## bct indium, (100) surface, 8.4 Å film
WC results
remark: doubtful
density of states within about 0.2 eV of the Fermi level: 0.375 states/eV per atom